First-principles data

Calculations on FeCo$_2$Ni$_4$ [No. 160] with EAM (force field) yield a B$_0$ of 168 GPa.
With BLYP, we obtain for $\mathrm{B_{O}}$ in pyrite-type magnesium peroxide (substitution level 1/32) (remark: doubtful: it includes the strain energy of another functional's geometry) a substitution energy E$_{sub}$ of 2.68 eV.
With DFT (r2SCAN), we obtain for ScGa$_2$N$_3$ [No. 36] a cell length a of 3.286 Å, a unit-cell edge length b of 17.33 Å and a length of lattice vector c of 5.171 Å.
With PBEsol+SOC, we obtain for $\mathrm{N_{O}}$ (next to 1 W) in tungsten trioxide [No. 193] (substitution level 1/18) a net magnetic moment of the simulation cell (spin only) of 0.999 μB, a largest local spin magnetic moment μ$_{spin}$ of 0.452 μB and a maximum absolute m$_{orb}$ over all atomic sites of 0.003 μB.
With TASK, we obtain for the BaMgS$_2$(001) surface [No. 62] (film 20.7 angstroms in thickness) a valence band maximum below the vacuum level of 5.97 eV.
Calculations on W$_2$Si [No. 140] with MS-PBEl yield a DOS near E$_F$ (about ±0.4 eV) of 0.578 states/eV per atom.
With DFT (PBEsol), we obtain for Al$_2$NP [No. 26] an effective mass of electrons of 0.24 m_0.
With DFT (r2SCAN), we obtain for Fr$_2$TlTaO$_4$ [No. 44] a calculated largest energy gap near the Fermi level of 4.054 eV and a calculated ε(lowest unoccupied) − ε(highest occupied) of 4.054 eV.
With DFT (PBEsol), we obtain for the (11-20) surface of Cs2FeF6 [P-3m1] (6.1 Å film) a calculated E$_g$ of 0.56 eV.
Calculations on NbRuCoAl [No. 99] with DFT (PBEsol) (remark: not the ground state) yield a DOS near E$_F$ (about ±0.4 eV) of 0.637 states/eV per atom, a near-E$_F$ spin polarization of 1.34 % and a largest local spin magnetic moment μ$_{spin}$ of 1.399 μB.
Calculations on Cd substituting for Mg (next to 1 Mg, 3 Ru and 12 Zn) in Mg3RuZn8 [P3m1] (1 in 9) with DFT (PBEsol) yield a substitution energy E$_{sub}$ of 0.71 eV.
With DFT (r2SCAN), we obtain for $\mathrm{Ta_{Mg}}$ (site 2 of 2) in beta-magnesium molybdate (substitution level 1/4) a cell length a of 10.25 Å, a unit-cell edge length b of 9.237 Å, a length of lattice vector c of 7.204 Å, a mean dopant–neighbour distance over the 6 closest atoms of 1.999 Å and a ΔV$_{atom}$/V$_{atom}$ of 0.355 %.
With DFT (PBEsol), we obtain for a neutral F interstitial in BaCuAs [P63/mmc] (24-atom cell) a DOS near E$_F$ (about ±0.4 eV) of 0.214 states/eV per atom.
Calculations on the (001) surface of EuCoO3 [Pnma] (10.5 Å film) with DFT (r2SCAN) yield a total magnetic moment per atom of 1.62 Bohr magnetons per atom.
Calculations on Se substituting for S (site 2 of 5) in Hf2TaS5Te [P1] (1 in 20) with r²SCAN+D3(BJ) (remark: doubtful: the cells may differ in a second way, such as a distortion that only some of them made, so their differences needn't come from the stated change) yield a DOS near E$_F$ (about ±0.4 eV) of 0.247 states/eV per atom.
With PET-OMat-S (machine-learned potential), we obtain for neutral $\mathrm{V_{Y}}$ (site 1 of 2) in YScN$_2$ [No. 164] (48-atom host supercell, chemical potentials taken from the elemental phases) an E$_f$ of 8.33 eV.
With DFT-LDA, we obtain for In$_2$Ga$_4$Te$_3$Se$_3$ [No. 8] a harmonic average of the effective mass of holes over crystal directions of 0.340 m_0.
With HISS, we obtain for the SrAg$_2$Te$_2$(11$\bar{2}$0) surface [No. 164] (film 6.9 angstroms in thickness) a valence band maximum below the vacuum level of 5.01 eV.
In experiments on BiVO4 (I41/a), a = 5.147, c = 11.722 Å (tetragonal scheelite type). With hybrid DFT (HSE06), we obtain for tetragonal scheelite bismuth vanadate [No. 88] a cell length a of 5.110 Å and a length of lattice vector c of 11.63 Å.
With DFT (PBEsol), we obtain for the Au$_5$Ag$_2$(001) surface [No. 15] (film 7.5 angstroms in thickness) a γ$_{surf}$ of 1.23 J/m2.
With DFT (r2SCAN), we obtain for a neutral N vacancy in Zr4N [Pm-3m] (40-atom cell) a DOS near E$_F$ (about ±0.4 eV) of 0.852 states/eV per atom.
With DFT (PBEsol), we obtain for neutral $\mathrm{Rh_{Al}}$ (site 1 of 3) in Rh$_6$CuAl$_5$ [No. 12] (36-atom supercell) a DOS near E$_F$ (about ±0.4 eV) of 0.411 states/eV per atom.
With DFT (r2SCAN), we obtain for Ca$_4$Cu$_3$NiSi$_8$ [No. 12] a volume of 18.0 A^3/atom.
With MS0, we obtain for Co$_3$In [No. 221] a DOS near E$_F$ (about ±0.4 eV) of 0.821 states/eV per atom, a near-E$_F$ spin polarization of -63.25 % and a largest local spin magnetic moment μ$_{spin}$ of 1.483 μB.
Calculations on the RuSn(110) surface [No. 221] (film 13.6 angstroms in thickness) with DFT (r2SCAN) (remark: doubtful) yield a work function φ of 4.66 eV.
With PET-MAD-S 1.6 (machine-learned potential), we obtain for Ba$_4$Mo$_2$S$_5$O$_3$ [No. 12] a B$_0$ of 78 GPa.
Calculations on a (001) film of ZrAg$_4$ (~14 Å slab cut parallel to {110} of the cubic parent structure, with Cd occupying the outermost Ag sites) with hybrid DFT (HSE06) yield a calculated E$_g$ of 0.00 eV.
Calculations on Cl substituting for O (6-fold site) in Fr3MnO4 [Imm2] (1 in 16) with DFT (r2SCAN) yield a net magnetic moment of the simulation cell (spin only) of 9 μB and a largest local spin magnetic moment μ$_{spin}$ of 2.316 μB.
Calculations on neutral $\mathrm{V_{Ta}}$ in TaWCr$_2$ [No. 225] (32-atom host supercell, chemical potentials taken from the elemental phases) with PET-OMat-S (machine-learned potential) yield an E$_f$ of 4.35 eV.
With hybrid DFT (HSE06), we obtain for AgCd$_2$AlTe$_4$ [No. 121] an elastic modulus C$_{44}$ of 21.90 GPa, a Poisson's ratio (Hill) of 0.331, a longitudinal wave speed c$_L$ in a polycrystal of 3.403 km/s, a polycrystalline shear wave velocity of 1.712 km/s and a θ$_D$ from elastic constants of 178.1 K.
With DFT (PBEsol), we obtain for the NaSrAs(110) surface [No. 216] (film 15.1 angstroms in thickness) an E$_{vac}$ − E$_{CBM}$ of 2.73 eV.
With hybrid DFT (HSE06), we obtain for $\mathrm{P_{Te}}$ (site 2 of 2) in ordered ZnTe$_{0.4}$S$_{0.2}$Se$_{0.4}$ [No. 1] (16.7% P substitution) a calculated largest energy gap near the Fermi level of 2.333 eV and a calculated ε(lowest unoccupied) − ε(highest occupied) of 0.000 eV.